Computed values

The Zn(Fe) defect in tetragonal FeAcSrO4 (space group I4mm) (1 in 5) was studied in HSE06 hybrid DFT, where its total spin magnetic moment of the cell equals 19 μ_B and its max. atomic spin moment m_s equals 3.928 μ_B.